Task: estimate the CCSD(T)//ωB97X-D3(BJ) result for the gas-phase dissociative ionization e⁻ + GaH3(NMe3) → GaH3 + NMe3⁺ + 2 e⁻ (remark: not checked against measurements).
Answer: minimum energy thermochemically required for the reaction at 0 K 8.97 eV

Task: estimate the LAK on r2SCAN geometries result for an In atom (bonded to 6 O at 2.12 to 2.45 Å) in amorphous mixed oxide of indium, gallium and zinc in the atomic proportions 3:1:1 (pristine, quenched model 2) (remark: such values missed their lab check, which had only other elements; a learned potential made the glass; the sign means little, as η is near 1).
Answer: ¹¹⁵In C_Q -177 MHz

Q: What does DFT (r2SCAN) give for slip by 1/2[1-10] on (111) in BP (F-43m) (in the shuffle set)?
A: The modulus of the Burgers vector for this slip is 3.208 angstrom.

Q: What does r2SCAN+rVV10 give for the reaction O-H* + Ru(EtCp)2 → O-Ru(EtCp)* + EtCpH (Ru(EtCp)2 = bis(ethylcyclopentadienyl)ruthenium) on a-InGaZnO<sub>4</sub> (6.9 OH/nm²) (1.16 nm² supercell) (remark: not checked against measurements; one patch of a glass that a learned potential made; the slab has a lower form)?
A: The ΔE<sub>r</sub> for forming the adsorbed products from the non-interacting reactants is -0.09 eV, the energy of the separated products relative to the separated reactants is 1.68 eV, the ΔE, separated reactants → separated products, annealed surface is 1.50 eV and the desorption energy of the gaseous by-product is 1.77 eV.

Task: estimate the LAK ΔSCF on r2SCAN geometries result for a Zn atom (neighbours O at 1.87, 1.97, 1.99 and 2.00 Å; nearest metal Zn at 3.08 Å; 2.41 Å from the defect) at interstitial H (charge +1; as a hydroxyl; nearest metals Zn at 2.4 Å, In at 2.4 Å, Zn at 2.5 Å, Zn at 2.7 Å and Zn at 2.7 Å) in amorphous mixed oxide of indium, gallium and zinc in the atomic proportions 1:3:2 (remark: not checked against measurements; a learned potential made the glass; without the cell's charged background, about 0.2 eV higher per unit of positive charge).
Answer: ΔBE(Zn 2p) relative to the Zn mean in the defect-free film -0.13 eV

Q: What does BEEF-vdW on rescaled rev-vdW-DF2 geometries give for Ga_Co in CoSi(100) (Co/Si-terminated, site depth 0.9 Å) (Ga moves off-site on relaxation) (remark: the same calculation in rev-vdW-DF2 missed its lab check on pure metals; the clean slab may be magnetic)?
A: The formation energy of substitutional Ga on the Co site relative to GaH<sub>3</sub>(g) − 3/2 H<sub>2</sub>(g) and ferromagnetic Co(s) is -0.59 eV.

Task: estimate the r2SCAN+rVV10 result for a C atom (in C6H19AlN3; bonded to 3 H and N; C-N 1.45 Å; one of 4 alike) of reacted Al(NMe2)3 (turned into C6H19AlN3 (with H from the slab, on Al and O)) on amorphous Al2O3 with 7.2 OH per nm² (coverage 0.90 per nm²) (remark: one small patch, and a learned potential made the glass; the surface is metastable, as it has a lower form; other products may be lower).
Answer: minimum C–H bond length 1.09 angstrom, length of the longest carbon–hydrogen bond 1.11 angstrom and height above the topmost non-hydrogen atom of the adsorbate-free surface 2.4 angstrom

Task: estimate the a collision-limit estimate on ωB97M-V//PBE0-D3(BJ) result for the gas-phase reaction ZrF3Cl → ZrF3 + Cl (remark: not checked against measurements).
Answer: log₁₀ of the upper-bound high-pressure-limit rate coefficient in s⁻¹ at 200 °C -38.0, log₁₀ of the upper-bound high-pressure-limit rate coefficient in s⁻¹ at 300 °C -28.5 and log₁₀ of the upper-bound high-pressure-limit rate coefficient in s⁻¹ at 400 °C -21.8

Task: estimate the transition-state theory on optB88-vdW//r2SCAN+rVV10 result for the reaction [C2H3O2]* + Mo(NtBu)2(NMe2)2 → NMe2* + [C2H3O2]Mo(NtBu)2(NMe2)* (Mo(NtBu)2(NMe2)2 = bis(tert-butylimido)bis(dimethylamido)molybdenum) at a full inhibitor layer of acetic acid (bound by AcOH → C2H3O2* + ½ H2; 5.6 per nm²), less one molecule per cell, on bare TiN(100) surface (lateral cell area 1.78 nm², under 10 Pa of gas) (remark: not checked against measurements; other bonds change too; the product can fall back, so it assumes a further step that takes 1 s; with estimated vibrations).
Answer: log10(r<sub>net</sub> / s⁻¹) per site at 150 °C, competing reactions neglected -17.0, log10(r<sub>net</sub> / s⁻¹) per site at 250 °C, competing reactions neglected -15.5 and log10(r<sub>net</sub> / s⁻¹) per site at 350 °C, competing reactions neglected -15.9

Task: estimate the vdW-DF2 result for the OH adsorption complex on clean Ti(0001) (adsorbed without dissociation, 0.84/nm²) (remark: at best metastable, as a reacted form is lower in r2SCAN+rVV10).
Answer: shortest bond length between an O atom of the adsorbate and an Ti atom of the surface 2.15 angstrom

Task: estimate the optB88-vdW//rev-vdW-DF2 result for the reaction CH3* → CH2* + H* on Al/Rh-terminated RhAl(110) (remark: the same calculation in rev-vdW-DF2 missed its lab check).
Answer: activation energy (E<sub>a</sub>) relative to the adsorbed reactant state 0.71 eV

Task: estimate the r2SCAN+rVV10 result for wurtzite GaN alloyed with Li and P at 8.33% and 8.33% of the cation sites, respectively (relaxed lattice parameters and positions (zero stress), one Ga<sub>40</sub>Li<sub>4</sub>P<sub>4</sub>N<sub>48</sub> SQS, no configurational averaging) (remark: not checked against measurements).
Answer: cell length a 3.158 angstrom and unit-cell dimension along the c axis 5.152 angstrom

Q: What does DFT (r2SCAN) give for an O atom (bonded to 3 Ga; 3.88 Å from the defect) (the lower in coupling of 2 such) at interstitial H (charge +1; as a hydroxyl; nearest metals In at 2.4 Å, Ga at 2.5 Å, Ga at 2.6 Å, Ga at 2.8 Å and Ga at 3.0 Å) in amorphous mixed oxide of indium, gallium and zinc in the atomic proportions 1:4:1 (remark: such values missed their lab check; a learned potential made the glass)?
A: The ¹⁷O quadrupolar coupling constant C_Q is 4.94 MHz and the quadrupolar asymmetry is 0.19.

Task: estimate the r2SCAN with HSE06 band edges result for a P-for-O substitution in paratellurite (tellurium dioxide) (under the most favourable growth conditions for the dopant, Δμ_P = -4.32 eV and Δμ_O = -1.58 eV relative to the elemental phases) (remark: an unsure finite-size correction; not checked against measurements).
Answer: E<sub>f</sub>(q = +5, E<sub>F</sub> = E<sub>VBM</sub>) -5.09 eV

Q: What does CCSD(T)//ωB97X-D3(BJ) give for the gas-phase electron-impact dissociative ionization ZrF<sub>3</sub> + e⁻ → F⁺ + ZrF<sub>2</sub> + 2e⁻ (remark: not checked against measurements; a ground state's spin is unsure)?
A: The minimum energy thermochemically required for the reaction at 0 K is 24.30 eV.

Task: estimate the r2SCAN+rVV10 result for the added Cu atom (originally bonded to 3 Cu) carrying 1 Cl and 1 PMe3 on (111) surface of copper with one adatom (1.37 nm² surface cell).
Answer: Bader atomic charge of Cu 0.28 e, Σq_Bader over the ligands -0.34 e, outward shift of the Cu atom 0.10 angstrom, shortest copper–surface bond length 2.44 angstrom and number of bonds still linking the Cu atom to the surface 3

Q: What does r2SCAN + spin-orbit coupling give for hexagonal CaRh<sub>6</sub>As<sub>4</sub> (P-6m2) (at the r2SCAN equilibrium geometry)?
A: The G/A (ballistic) across (0001) is 0.386 ×10¹⁵ S/m², the G/A (ballistic) across (10-10) is 0.378 ×10¹⁵ S/m², the G/A (ballistic) across (11-20) is 0.385 ×10¹⁵ S/m² and the G/A (ballistic) across (10-11) is 0.378 ×10¹⁵ S/m².

Task: estimate the hybrid DFT (HSE06) result for a N interstitial in monoclinic ordered Hf<sub>0.5</sub>Zr<sub>0.5</sub>O<sub>2</sub> (Pc) (chemically ordered alloy, most stable configuration at every charge state) (remark: not checked against measurements).
Answer: trap level E<sub>t</sub> − E<sub>v</sub> (−1/0) 2.66 eV, pressure coefficient of the (0/-1) transition level relative to the valence band maximum -16 meV/GPa and ∂(E<sub>CBM</sub> − ε(0/-1))/∂P 27 meV/GPa

Task: estimate the HISS result for oxygen vacancy near the a-HfO<sub>2</sub>/a-SiO<sub>2</sub> interface (d = 0.3 Å from interface 1 into a-HfO<sub>2</sub>, first shell 1 Hf / 1 Si, E<sub>F</sub> = E<sub>V</sub> (a-HfO<sub>2</sub>), μ ref. O<sub>2</sub> molecule) (remark: one site in one model; a lower structure may be missing; not checked against measurements).
Answer: formation energy (q = +2) -1.64 eV

Task: estimate the hybrid DFT (HSE06) result for Sc on Si's site in α-quartz SiO2 (P3221) (charge +1, spin 1, about C1 symmetry, nucleus: Si with 4 O at 1.59 to 1.67 Å, 3.96 Å from the atom with the most spin) (remark: a lower, rearranged state exists).
Answer: integrated spin magnetization in the atom's Voronoi volume -0.010 electrons, integrated s spin density inside the atomic PAW sphere -0.004 electrons, local p-channel spin population (PAW-sphere projection) -0.010 electrons and integrated d spin density inside the atomic PAW sphere 0.001 electrons

Task: estimate the scalar-relativistic r2SCAN result for a pair of neutral Mg and Hf atoms in vacuum (for the lowest-energy unrestricted determinant found).
Answer: ⟨S**2⟩ at r = 0.6 Å 2.01, ⟨S**2⟩ at r = 0.7 Å 0.00, ⟨S**2⟩ at r = 0.8 Å 0.00, ⟨S**2⟩ at r = 0.9 Å 0.00, ⟨S**2⟩ at r = 1 Å 6.08 and ⟨S**2⟩ at r = 1.1 Å 6.13

Q: What does r2SCAN ΔSCF on r2SCAN+rVV10 geometries give for a C atom (in C8H25MoN4; bonded to 3 H and N; one of 8 alike) of reacted Mo(NMe2)4 (turned into C8H25MoN4 (with H from the slab, on Ru)) on Ru(0001) with 1 ML of H in fcc sites (areal coverage of 0.99 per square nanometer) (remark: its lab check passed, but had no case like this; other products may be lower)?
A: The C 1s XPS peak position on a Fermi-referenced binding-energy scale calibrated with one measured line is 285.59 eV.

Task: estimate the RPBE//rev-vdW-DF2 result for the reaction SiBrN(CH3)2* → N(CH3)2* + SiBr* on Si-terminated hexagonal MoSi2(10-11) (remark: not checked against measurements).
Answer: ΔE<sub>rxn</sub> (species adsorbed separately) -0.24 eV

Q: What does transition-state theory on r2SCAN+rVV10 give for the reaction Ru(chd)(CO)3 → Ru(chd)(CO)2* + CO (Ru(chd)(CO)3 = tricarbonyl(1,3-cyclohexadiene)ruthenium) at a full inhibitor layer of acetic acid (bound by AcOH + NH2* → C2H3O2* + NH3; 4.3 per nm²) on amorphous Si<sub>3</sub>N<sub>4</sub> surface with 4.3 NH<sub>2</sub> nm⁻² and 4.3 NH nm⁻² (lateral cell area 1.16 nm², under 10 Pa of gas) (remark: not checked against measurements; its edge-sharing tetrahedra may be unusually reactive; one patch of a glass that a learned potential made; the slab has a lower form; with estimated vibrations)?
A: The log10 of the prefactor of desorption of the gaseous product in s⁻¹ at 250 °C is 14.0.